Calculated properties

* Ga4PAs2Sb (space group Pmm2): PBEsol bulk modulus 68 GPa
* Li₂AgBi (space group No. 225), in the Li₂AgSn lattice: PBEsol bulk modulus 67 GPa
* CdHg₂Se₃ (space group No. 44): MACE-MPA-0 (machine-learned potential) bulk modulus 39 GPa
* Ge7C (space group P-43m): SevenNet-l3i5 (machine-learned potential) bulk modulus 62 GPa
* TiNi₂Zn (space group No. 47): PET-OMat-S (machine-learned potential) bulk modulus 150 GPa
* BiSbTe₃ (space group No. 9): PET-MAD-S 1.6 (machine-learned potential) bulk modulus 17 GPa
* VBr₂ (space group No. 164): PET-OMat-S+D3(BJ) (machine-learned potential) (remark: not the ground state) bulk modulus 27 GPa; vs experimental value: bulk modulus = 23.9 GPa
* HgZn₃S₃Se (space group No. 156): MACE-MPA-0 (machine-learned potential) bulk modulus 60 GPa
* LaTeF (space group No. 129): PET-MAD-S 1.6 (machine-learned potential) bulk modulus 71 GPa
* Fe₂Co₃Pt₃ (space group No. 99): PET-OMat-S (machine-learned potential) bulk modulus 143 GPa
* KLaCrO₄ (space group No. 107): MACE-MPA-0 (machine-learned potential) bulk modulus 95 GPa
* In₂TeSe (space group No. 160): PET-OMat-S+D3(BJ) (machine-learned potential) bulk modulus 25 GPa